According to r²SCAN, an O atom (bonded to 1 Ga and 3 Zn; 2.98 Å from the defect) at an O vacancy holding two H (charge 0; as two H on metals; the missing O was bonded to 3 In and 1 Zn; nearest metals Zn at 1.9 Å, In at 2.2 Å, In at 2.2 Å, In at 2.3 Å and Zn at 3.0 Å) in amorphous InGaZnO4 (remark: such values missed their lab check; a learned potential made the glass; the sign means little, as η is near 1) has a ¹⁷O QCC (C_Q) of -2.01 MHz and a ηQ of 0.93.